{"formula": "Ga3AlP4", "sg": "P-43m, #215", "case": "silicon dopant on a gallium site (Si_Ga), ordered phase of the alloy", "xc": "r2SCAN with HSE06 band edges", "remark": "this method missed its lab check", "q_max (stable charge states) [e]": 1, "lowest stable defect charge state [e]": 0.00}
{"formula": "amorphous SiO2 with 4.1 F per nm²", "case": "etch step (*O)2SiF2 + CF3(g) → (*O)SiF2• + *OCF3 (CF3• breaking the Si-O back bond, from the O side), at a site with one Si that starts bonded to F at 1.56, F at 1.58, O at 1.60 and O at 1.61 Å, whose 1.61 Å bond breaks, 1.45 nm² cell", "xc": "r2SCAN+rVV10", "remark": "not checked against measurements; one patch of a glass that a learned potential made; one site of one small amorphous model; the surface is metastable, as it has a lower form", "E_ads = E(surface + reactant) − E(surface) − E(reactant) [eV]": -0.32, "reaction energy from separated reactants to product [eV]": 1.66, "net energy change from non-interacting reactants to product at the preferred site among those tested [eV]": 1.38}
{"formula": "hydroxylated m-HfO2(-111) slab carrying 2.3 terminal OH and 2.3 bridging OH groups per square nanometre", "case": "reaction O-TaCl4* + H2O → O-TaCl3(OH)* + HCl (co-reactant's ligand exchange; following O-H* + TaCl5 → O-TaCl4* + HCl; the grafted Ta is bonded to two O of the surface), lateral cell size 1.31 nm²", "xc": "r2SCAN+rVV10", "remark": "the reference surface relaxed to a lower form; the surface rearranged as it relaxed", "newly formed Ta–O bond distance in the final state [angstrom]": 2.00, "newly formed H–O bond distance in the final state [angstrom]": 0.96}
{"formula": "pre-reactive complex of the abstraction Al(C2H5)3 + O → Al(C2H4)(C2H5)2 + OH in the gas phase", "case": "total spin 1", "xc": "ωB97X-D3(BJ)", "r(C–H) of the scissile bond [angstrom]": 1.10, "Mayer bond order of the C–H bond broken in the reaction": 0.96, "O-H internuclear distance for the bond formed in going from reactants to products [angstrom]": 2.93, "Mayer bond order for the oxygen–hydrogen bond established in the course of the reaction": 0.00}
{"formula": "gaseous RuCpCl", "case": "name: chloro(cyclopentadienyl)ruthenium", "xc": "binary-encounter-Bethe (BEB) theory on G0W0 levels//ωB97X-D3(BJ)", "remark": "not checked against measurements", "maximum total electron-impact ionization cross section [Å²]": 22.0, "electron energy at the ionization cross section maximum [eV]": 71}
{"formula": "C dangling bond (backed by three Si, a C adatom on the hollow site) with added H near the interface of SiO2 on the polar faces of 4H-SiC (model 3)", "case": "0.4 Å deep in amorphous SiO2 measured from interface 1, SiO2 on the (0001) Si face of 4H-SiC", "xc": "HSE06", "remark": "one site in one model; a lower structure may be missing; this method missed its lab check", "H trapping energy relative to the H interstitial 5.0 Å into 4H-SiC (positive = bound), E_F = E_V of 4H-SiC [eV]": 2.75, "dissociation energy to interstitial H 5.0 Å inside the 4H-SiC, Fermi level at the middle of the 4H-SiC band gap [eV]": 4.47, "binding energy (positive if bound) relative to interstitial H 5.0 Å into the 4H-SiC, Fermi level at the CBM of 4H-SiC [eV]": 2.50}
{"formula": "gas-phase dissociative ionization e⁻ + CoCp(PMe3) → Co(PMe3)⁺ + Cp + 2 e⁻", "xc": "r2SCAN-D4//ωB97X-D3(BJ)", "remark": "not checked against measurements", "thermochemical threshold E_th(0 K) [eV]": 9.40}
{"formula": "Ti", "sg": "P6_3/mmc, #194", "case": "Re replacing Ti at the peak of the γ-surface path for a 1/3[-12-10] displacement on (10-10)", "xc": "PBEsol on r2SCAN geometries", "remark": "not checked against measurements; a lower structure may be missing", "segregation energy at the site closest to the fault plane (negative = bound) [eV]": -0.436, "minimum segregation energy among sites near the fault, negative if attractive [eV]": -0.550}
{"formula": "Sc,P:HfO2, orthorhombic Pbcn, 3.12% Sc + 3.12% P on cation sites", "case": "0 GPa, Hf30ScPO64 quasirandom supercell, single configuration", "xc": "r2SCAN+rVV10", "effective coordination number of Sc": 5.9, "mean interatomic distance from Sc to its bonded neighbors [angstrom]": 2.100, "effective coordination number of Hf": 5.7, "mean interatomic distance from Hf to its bonded neighbors [angstrom]": 2.076, "effective coordination number of P": 4.0, "mean interatomic distance from P to its bonded neighbors [angstrom]": 1.582}
{"formula": "SiO2 on the Si3N4 substrate", "case": "added Si atom (bonded to 1 H at 1.45 Å, 2 N at 1.71 Å and 1 Si at 2.29 Å; 5.8 Å into the amorphous Si3N4 from the interface) at interstitial Si (charge -2; 5.8 Å into the amorphous Si3N4 from the interface) in a stack", "xc": "r2SCAN ΔSCF on HSE06 geometries", "remark": "atoms' shifts narrowly missed their lab check; one small model of the interface; includes a wider rearrangement of the stack; a bond of the stack has broken; the frozen core made Si's shifts 12% too large in test molecules", "Si 2p core-level shift with respect to the mean binding energy in the interior of a-Si3N4 without the defect [eV]": -2.47}
{"formula": "hexagonal GaN", "case": "interstitial rhodium atom (Rh_i), charge +2, spin 1/2, about Cs symmetry, nucleus: Ga with 4 N at 1.82 to 2.11 Å and 1 Rh at 2.30 Å, 2.3 Å from the atom with the most spin, mean of 2 alike", "xc": "HSE06", "⁶⁹Ga quadrupole coupling constant [MHz]": -66.6, "asymmetry of the EFG tensor": 0.32, "Voronoi atomic spin population ρ [electrons]": -0.004, "s-orbital spin population in the atom's PAW sphere [electrons]": -0.002, "site-projected net spin of p character (PAW sphere) [electrons]": -0.002}
{"formula": "amorphous In2O3", "case": "In atom (bonded to 5 O at 2.03 to 2.31 Å), defect-free, quenched sample 6", "xc": "r2SCAN with semicore states", "remark": "such values missed their lab check, which had only other elements; a learned potential made the glass; the sign means little, as η is near 1", "¹¹⁵In quadrupole coupling C_Q (eQV_zz/h) [MHz]": -178}
{"formula": "F on O's site in amorphous InGaZnO4 (cooled at 3 K/ps)", "case": "at an O site originally bonded to Zn at 1.98 Å, In at 2.15 Å, In at 2.17 Å, In at 2.19 Å", "xc": "HSE06", "remark": "a learned potential made the glass; not checked against measurements; one site in one model", "Fermi level, counted upwards from the conduction band minimum, at which the ion takes two electrons and parts into a neutral O vacancy and a distant ion (charge +1) [eV]": 0.83}
{"formula": "reaction HfI4(g) + 4 SiH3Cl(g) → HfSi2(s) + 2 SiCl2(g) + 6 H2(g) + 4 I(g)", "xc": "rev-vdW-DF2", "remark": "this method missed its lab check, putting depositions too far uphill", "electronic energy of reaction [eV]": 9.97, "reaction free energy at 200 °C with each gas at 1 bar [eV]": 6.13, "reaction free energy at 300 °C with each gas at 1 bar [eV]": 5.39, "reaction free energy at 400 °C with each gas at 1 bar [eV]": 4.64}
{"formula": "single F atom adsorbed on a suspended 2H-WTe2 monolayer", "xc": "r2SCAN+rVV10 + SOC", "remark": "a carrier spreads over the cell; one charge is never the lowest in HSE06 (negative U); such values missed their lab check", "(+/0) defect level above the top of the valence band [eV]": -0.09, "(+/0) defect level below the bottom of the conduction band [eV]": 0.94, "vacuum-aligned ε(+1/0) [eV]": -4.68, "(0/-) defect level above the top of the valence band [eV]": 0.21, "(0/-) defect level below the bottom of the conduction band [eV]": 0.65, "vacuum-aligned ε(0/-1) [eV]": -4.38}
{"formula": "amorphous In-Ga-Zn oxide (In:Ga:Zn = 2:3:1)", "case": "O atom (neighbours Ga at 1.87 Å (which has 4 O), Ga at 1.93 Å (4 O), Ga at 1.94 Å (5 O); 2.69 Å from the defect) at an O vacancy (charge +2; the missing O was bonded to 1 In, 2 Ga and 1 Zn; nearest metals Zn at 2.2 Å, Ga at 2.3 Å, Ga at 2.3 Å, In at 2.5 Å and Ga at 3.3 Å)", "xc": "r2SCAN", "remark": "not checked against measurements; a learned potential made the glass; includes a lasting rearrangement of the glass; without the cell's charged background, about 0.2 eV higher per unit of positive charge; with the core hole its sign may differ", "initial-state contribution to the O 1s binding energy shift from the average over O atoms in the defect-free film [eV]": 0.76, "defect-induced initial-state shift in the O 1s binding energy of the same atom [eV]": 0.60}
{"formula": "unpassivated Si(111) surface in the 2×2 adatom–rest-atom structure", "case": "C atom (bonded to H and 2 C; C-C 1.36 to 1.49 Å) of intact adsorbed aniline, areal coverage of 0.65 per square nanometer", "xc": "r2SCAN on r2SCAN+rVV10 geometries", "remark": "the real surface's full reconstruction is left out", "Q_Bader of C (ground state) [e]": 0.11, "Bader charge on core-ionised C, counting the hole's positive charge [e]": -1.23, "adsorbate's uptake of Bader electrons in response to core ionisation (overstates the charge transfer)": 0.38}
{"formula": "amorphous In-Ga-Zn oxide (In:Ga:Zn = 1:3:6)", "case": "O atom (bonded to 1 Ga and 3 Zn; 3.22 Å from the defect) at an O vacancy (charge +2; the missing O was bonded to 1 Ga and 3 Zn; nearest metals Zn at 1.7 Å, Ga at 2.3 Å, Ga at 2.6 Å, Zn at 2.8 Å and Zn at 2.8 Å)", "xc": "LAK on r2SCAN geometries", "remark": "such values missed their lab check; a learned potential made the glass; includes a lasting rearrangement of the glass; the sign means little, as η is near 1", "¹⁷O quadrupolar coupling constant C_Q [MHz]": 3.49}
{"formula": "MgO", "sg": "Fm-3m, #225", "case": "chromium dopant on a magnesium site (Cr_Mg), charge +1, spin 3/2, about Oh symmetry, nucleus: Cr with 6 O at 2.02 Å, part of the defect and with the most spin", "xc": "PBEsol on HSE06 geometries", "Voronoi atomic spin population ρ [electrons]": 2.756}
{"formula": "amorphous In-Ga-Zn-O (In:Ga:Zn = 2:1:2)", "case": "In atom (bonded to 6 O at 2.07 to 2.40 Å), sample 7, generated by quenching, no defect introduced", "xc": "r2SCAN with semicore states", "remark": "such values missed their lab check, which had only other elements; a learned potential made the glass", "¹¹⁵In quadrupole coupling C_Q (eQV_zz/h) [MHz]": 326}
{"formula": "A-La2O3", "case": "iron dopant on a lanthanum site (Fe_La), charge 0, spin 5/2, about C3v symmetry, nucleus: La with 7 O at 2.37 to 2.77 Å, 3.93 Å from the atom with the most spin, mean of 6 alike", "xc": "PBEsol on HSE06 geometries", "Voronoi atomic spin population ρ [electrons]": 0.009}
{"formula": "a-In-Zn-O (In:Zn = 1:3) containing an Cl_i defect", "case": "E_F = E_CBM, μ = ½E(Cl2)", "xc": "r2SCAN", "remark": "a learned potential made the glass; not checked against measurements", "site-to-site standard deviation of the formation energy in charge state -1 [eV]": 0.25}
{"formula": "HCOOH* → HCO* + OH* on Ru(10-15) precovered with 8.9 O atoms/nm²", "case": "lateral cell area: 1.35 nm²", "xc": "harmonic transition-state theory on optB88-vdW//rev-vdW-DF2", "remark": "the same calculation in rev-vdW-DF2 missed its lab check on clean surfaces' barriers; the barrier may be too high, as the path starts above the reactants' lowest state; the layer rearranges into a higher form than its reference, and a lower one may exist; the search may have missed a lower arrangement of the layer", "base-10 logarithm of the forward reaction rate constant in s⁻¹ at 200 °C": -0.2, "base-10 logarithm of the forward reaction rate constant in s⁻¹ at 300 °C": 2.0, "base-10 logarithm of the forward reaction rate constant in s⁻¹ at 400 °C": 3.6}
{"formula": "non-crystalline Ga-Zn oxide of metal composition Ga:Zn = 2:1", "case": "O atom (bonded to 3 Ga at 1.86 to 1.91 Å), sample 4, generated by quenching, no defect introduced", "xc": "LAK on r2SCAN geometries", "remark": "such values missed their lab check; a learned potential made the glass", "¹⁷O quadrupolar coupling constant C_Q [MHz]": 3.70}